Calculated properties

Nb15V [Cmmm]; MACE-MPA-0 (machine-learned potential); cell volume per atom 18.0 Å3/atom
Ni7 V1 [I4/mmm]; OFR2; D(E) averaged from about 0.2 eV below to about 0.2 eV above EF 1.268 states/eV per atom
HfRuSi [P-62m]; HSE; D(E) averaged from about 0.2 eV below to about 0.2 eV above EF 0.278 states/eV per atom
TiGaCl6 [R-3]; HSE; ΔEf -1.32 eV atom⁻¹
Cs3 H4 K1 Pd2 [Amm2]; GGA-PBEsol; ΔEf -0.23 eV atom⁻¹
Au1 Br6 Ta1 [R-3]; HSE; cell volume per atom 30.0 Å3/atom
Bi2 O6 Pb1 Sr1 [R3]; HSE06+BSE; binding energy of the lowest Q = 0 exciton 0.660 eV; energy of the first bright exciton 2.462 eV; onset energy of strong light absorption (abs. coeff. 10/μm) 2.648 eV
Co1 Pt2 Sc3 [P4/mmm], -0.75% biaxial strain in the (001) plane; GGA-PBEsol; calculated band gap 0.00 eV
Hg2SnSiAs4 [I-42m]; PET-OMat-S (machine-learned potential); cell volume per atom 27.5 Å3/atom
Fe1 Mn2 Si2 [Immm], on the lattice of FeTi2Si2; SevenNet-0 (machine-learned potential); Voigt–Reuss–Hill shear modulus 52.08 GPa; Young's modulus E in the Hill approximation 125.8 GPa; ν_VRH 0.208; longitudinal wave speed cL in a polycrystal 5.190 km/s; S-wave velocity of the polycrystalline material 3.151 km/s; Debye temperature from elastic constants 429.6 K
Al2 Mg3 Se6 [R3]; r²SCAN; hole effective mass mh* harmonically averaged over directions 1.568 m₀; Voigt–Reuss–Hill shear modulus 17.63 GPa; Young's modulus E in the Hill approximation 45.56 GPa; C11 56.84 GPa; C12 23.70 GPa
As1 Hf1 Sb1 Zr1 [P-3m1]; r²SCAN; calculated band gap 0.00 eV
Al2 C1 La2 Mn2 [C2/m], spins alternating (010) planes; BEEF-vdW; net spin moment 0.00 μB per atom
In3AlP3As [Pm]; HSE03; calculated band gap 1.39 eV
Al2 In1 Ru5 [Cmmm]; r²SCAN; ΔEf -0.22 eV atom⁻¹
Ga3 N2 Sb1 [R3]; GGA-PBEsol; cell volume per atom 17.5 Å3/atom